First-principles data

| Compound | Symmetry | Method | Result |
|---|---|---|---|
| monoclinic copper(II) bromide (CuBr$_{2}$) | C2/m | r2SCAN+U+rVV10 | Bader volume averaged over Cu sites 12.1 Å³; Bader volume averaged over Br sites 31.5 Å³ |
| trigonal CrLiO$_{4}$Rb | P31c | r²SCAN | Bader volume averaged over Rb sites 26.0 Å³; Bader volume averaged over Li sites 3.1 Å³; Bader volume averaged over Cr sites 7.2 Å³; Bader volume averaged over O sites 18.3 Å³ |
| monoclinic CuIrS$_{2}$ | P2/m | r²SCAN | Bader volume averaged over Cu sites 14.8 Å³; Bader volume averaged over Ir sites 15.5 Å³; Bader volume averaged over S sites 18.4 Å³ |
| FeNiRh2 | P4/mmm | r²SCAN | Bader volume averaged over Fe sites 10.0 Å³; Bader volume averaged over Ni sites 10.9 Å³; Bader volume averaged over Rh sites 15.1 Å³ |
| trigonal AsFrO$_{6}$Te | P312 | r²SCAN | Bader volume averaged over Fr sites 42.4 Å³; Bader volume averaged over As sites 6.1 Å³; Bader volume averaged over Te sites 8.8 Å³; Bader volume averaged over O sites 15.2 Å³ |
| Cs2(SeH)I | P21/m | r2SCAN+rVV10 | Bader volume averaged over Cs sites 38.4 Å³; Bader volume averaged over H sites 7.5 Å³; Bader volume averaged over Se sites 41.7 Å³; Bader volume averaged over I sites 51.6 Å³ |
| rhombohedral CeCs$_{2}$O$_{12}$W$_{3}$ | R-3m | r²SCAN | Bader volume averaged over Cs sites 38.1 Å³; Bader volume averaged over Ce sites 15.8 Å³; Bader volume averaged over W sites 8.6 Å³; Bader volume averaged over O sites 15.1 Å³ |
| triclinic Co$_{3}$La$_{2}$O$_{9}$Sr | P1 | r2SCAN+U | Bader volume averaged over Sr sites 15.2 Å³; Bader volume averaged over La sites 17.0 Å³; Bader volume averaged over Co sites 6.9 Å³; Bader volume averaged over O sites 11.2 Å³ |
| tetragonal Fe$_{2}$ScSi$_{2}$ | I4/mmm | r²SCAN | Bader volume averaged over Sc sites 10.9 Å³; Bader volume averaged over Fe sites 12.9 Å³; Bader volume averaged over Si sites 17.6 Å³ |
| tetragonal Cr$_{2}$Fe$_{5}$ | I4/mmm | r²SCAN | Bader volume averaged over Cr sites 12.1 Å³; Bader volume averaged over Fe sites 12.1 Å³ |
| orthorhombic Au$_{3}$Ge$_{5}$Sr$_{2}$ | Ibam | r²SCAN | Bader volume averaged over Sr sites 19.0 Å³; Bader volume averaged over Au sites 25.7 Å³; Bader volume averaged over Ge sites 20.2 Å³ |
| tetragonal BaCuPdSn$_{2}$ | I-4m2 | r²SCAN | Bader volume averaged over Ba sites 27.0 Å³; Bader volume averaged over Pd sites 23.6 Å³; Bader volume averaged over Cu sites 18.4 Å³; Bader volume averaged over Sn sites 27.2 Å³ |
| cubic Laves phase Mn$_{2}$Tb | - | r²SCAN | Bader volume averaged over Tb sites 19.2 Å³; Bader volume averaged over Mn sites 20.6 Å³ |
| monoclinic As$_{4}$CaHfLa$_{2}$ | P2/m | r2SCAN+rVV10 | Bader volume averaged over Ca sites 13.4 Å³; Bader volume averaged over La sites 22.4 Å³; Bader volume averaged over Hf sites 15.4 Å³; Bader volume averaged over As sites 32.9 Å³ |
| cubic Bi$_{3}$Ti$_{4}$ | I-43d | r²SCAN | Bader volume averaged over Ti sites 13.7 Å³; Bader volume averaged over Bi sites 33.0 Å³ |
| Sr3Ag4Ge2 | C2/m | r²SCAN | Bader volume averaged over Sr sites 20.4 Å³; Bader volume averaged over Ag sites 28.5 Å³; Bader volume averaged over Ge sites 30.6 Å³ |